## Li2Si [R-3m, rhombohedral], -3% strain applied along the [0001] axis
MACE-MPA-0 (machine-learned potential) results
energy relative to the unstrained cell: 5.184 meV/atom
uniaxial stress, positive in tension: -3.297 GPa

## MnFePtNi9 [P4mm, tetragonal], +2% biaxial strain parallel to (110)
SevenNet-0 (machine-learned potential) results
energy relative to the unstrained cell: 8.260 meV/atom
mean in-plane stress, positive in tension: 5.734 GPa

## W2Mo2S3Te5 [Pm, monoclinic], -1.2% biaxial strain parallel to (001)
rev-vdW-DF2 results
energy relative to the unstrained cell: 4.162 meV/atom
mean in-plane stress, positive in tension: -2.422 GPa

## CoNiSi4 [P4/mmm, tetragonal], +1% biaxial strain parallel to (001)
PET-MAD-S 1.6 (machine-learned potential) results
energy relative to the unstrained cell: 1.827 meV/atom
mean in-plane stress, positive in tension: 2.301 GPa

## GeSi2O6 [C2, monoclinic], +2% strain applied along the [100] axis
PET-OMat-S (machine-learned potential) results
energy relative to the unstrained cell: 1.162 meV/atom
uniaxial stress, positive in tension: 1.370 GPa

## NaCl-type magnesium selenide, +1.5% strain applied along the [110] axis
DFT-r2SCAN results
energy relative to the unstrained cell: 1.591 meV/atom
uniaxial stress, positive in tension: 1.641 GPa

## MgZn2O3 [C2/m, monoclinic], ε = +1.6% along [100], all other strain components zero
PET-OMat-S (machine-learned potential) results
energy relative to the unstrained cell: 2.082 meV/atom
uniaxial stress, positive in tension: 4.176 GPa

## In2Ga5As7 [P1, triclinic], -2.4% biaxial strain parallel to (100)
DFT-r2SCAN results
energy relative to the unstrained cell: 12.74 meV/atom
mean in-plane stress, positive in tension: -3.541 GPa